Calculated properties

## SrAu2 (space group Fd-3m, no. 227)
HSE12s results
density of states within about 0.2 eV of the Fermi energy: 0.584 states/eV per atom

## GaZn5 (space group P-6m2)
LDA results
density of states within about 0.2 eV of the Fermi energy: 0.227 states/eV per atom

## Hf4SnC2As (space group P-6m2)
PBEsol results
density of states within about 0.2 eV of the Fermi energy: 0.255 states/eV per atom
Hill shear modulus: 106.7 GPa
E_Hill: 262.6 GPa
stiffness matrix element C11: 284.0 GPa
stiffness matrix element C12: 84.10 GPa
stiffness matrix element C13: 107.1 GPa

## FePdP (space group P4/nmm, no. 129)
PBEsol results
density of states within about 0.2 eV of the Fermi energy: 0.979 states/eV per atom
Hill shear modulus: 60.28 GPa
E_Hill: 164.8 GPa
stiffness matrix element C11: 288.2 GPa
stiffness matrix element C12: 130.0 GPa
stiffness matrix element C13: 175.2 GPa

## ordered TlAuSe1.5S0.5 (space group Amm2, no. 38)
PBEsol results
density of states within about 0.2 eV of the Fermi energy: 0.115 states/eV per atom

## Pb3HgTe4 (space group R3m, no. 160), using the Cd3HgTe4 cell parameters
r²SCAN results
remark: doubtful
density of states within about 0.2 eV of the Fermi energy: 0.249 states/eV per atom

## ordered In2S0.5Se1.5Te (space group R3m, no. 160), using the Sb4SSe3Te2 cell parameters
r²SCAN+D3(BJ) results
density of states within about 0.2 eV of the Fermi energy: 0.146 states/eV per atom

## Ca2LaO3 (space group P-3m1)
SCAN+rVV10 results
density of states within about 0.2 eV of the Fermi energy: 0.205 states/eV per atom

## ZrCuGe (space group P63/mmc, no. 194)
HISS results
density of states within about 0.2 eV of the Fermi energy: 0.280 states/eV per atom
Hill shear modulus: 87.47 GPa
E_Hill: 218.8 GPa
stiffness matrix element C11: 283.8 GPa
stiffness matrix element C12: 75.75 GPa
stiffness matrix element C13: 109.1 GPa

## LaSn2 (space group Fd-3m), on the lattice of LaIn2
PBEsol results
density of states within about 0.2 eV of the Fermi energy: 0.767 states/eV per atom
ħω_p (directional average): 4.832 eV
ρ × λ (directional average): 13.21 10⁻¹⁶ Ω m²

## HfSnS2Se2 (space group C2/m, no. 12)
PBEsol results
density of states within about 0.2 eV of the Fermi energy: 0.183 states/eV per atom

## ZrNbV4 (space group F-43m)
PBEsol results
density of states within about 0.2 eV of the Fermi energy: 1.685 states/eV per atom
Hill shear modulus: 16.02 GPa
E_Hill: 46.63 GPa
stiffness matrix element C11: 196.2 GPa
stiffness matrix element C12: 163.4 GPa
stiffness matrix element C44: 15.75 GPa

## SrGaN (space group P4/nmm), -1% uniaxial strain along [100]
rev-vdW-DF2 results
density of states within about 0.2 eV of the Fermi energy: 0.171 states/eV per atom
E_strained − E_unstrained: 0.551 meV/atom
σ (uniaxial, tension positive): -0.919 GPa

## CuSnBi (space group P63mc, no. 186)
HSE06 results
density of states within about 0.2 eV of the Fermi energy: 0.377 states/eV per atom

## InLaPt4 (space group F-43m)
HSE06 results
density of states within about 0.2 eV of the Fermi energy: 0.371 states/eV per atom

## NbCuNi6 (space group Cmmm, no. 65), (001) biaxial strain, ε = -3%
HSE06 results
density of states within about 0.2 eV of the Fermi energy: 0.373 states/eV per atom
E_strained − E_unstrained: 21.49 meV/atom
mean in-plane stress σ_∥ (positive = tensile): -9.841 GPa

## Pt7Ni2 (space group P-31m, no. 162), at 7.5 GPa
PBEsol+SOC results
density of states within about 0.2 eV of the Fermi energy: 1.625 states/eV per atom
maximum spin magnetic moment on a single atom: 0.718 Bohr magnetons
highest atom-resolved orbital moment m_L in absolute value: 0.116 Bohr magnetons

## La2NiZn (space group Amm2, no. 38)
OFR2 results
density of states within about 0.2 eV of the Fermi energy: 0.983 states/eV per atom
Fermi velocity averaged over the Fermi surface: 2.362 10⁵ m/s

## HfZr2Ru3 (space group P4/mmm, no. 123), -4.5% axial strain in the [001] direction
PBEsol results
density of states within about 0.2 eV of the Fermi energy: 0.333 states/eV per atom
E_strained − E_unstrained: 35.32 meV/atom
σ (uniaxial, tension positive): -15.56 GPa

## IrPt (space group Pmma, no. 51), using the CoPt cell parameters
PBEsol+SOC results
density of states within about 0.2 eV of the Fermi energy: 1.294 states/eV per atom

## MnFeNiGa (space group F-43m), at 5 GPa
HSE06 results
density of states within about 0.2 eV of the Fermi energy: 0.823 states/eV per atom
degree of spin polarisation around E_F: -68.24 %

## Ta6CN2 (space group P312, no. 149)
PBEsol results
density of states within about 0.2 eV of the Fermi energy: 0.296 states/eV per atom
Hill shear modulus: 163.2 GPa
E_Hill: 414.3 GPa
stiffness matrix element C11: 508.4 GPa
stiffness matrix element C12: 183.2 GPa
stiffness matrix element C13: 196.8 GPa

## CoAg5 (space group Cmmm)
PBEsol results
remark: not the ground state
density of states within about 0.2 eV of the Fermi energy: 0.745 states/eV per atom
degree of spin polarisation around E_F: -64.44 %
Hill shear modulus: 39.00 GPa
E_Hill: 106.1 GPa
maximum spin magnetic moment on a single atom: 1.703 Bohr magnetons
isotropic Poisson ratio (VRH): 0.360

## LaTi2Ni (space group P4/mmm, no. 123)
HSE06 results
density of states within about 0.2 eV of the Fermi energy: 0.974 states/eV per atom